DFT results

Compound & Space group & Case & Method & Remark & Result \\
\hline
Sc$_3$In$_2$N$_5$ & I4/mmm & - & RPBE & doubtful & hole conductivity effective mass (directional harmonic mean) 0.393 m₀ \\
Al$_2$GaAs$_3$ & I$\bar{4}$m2 & +2% biaxial strain parallel to (110) & LDA & - & hole conductivity effective mass (directional harmonic mean) 0.161 m₀; strain energy per atom 6.063 meV atom⁻¹; half-trace of the in-plane stress tensor (compression negative) 2.140 GPa \\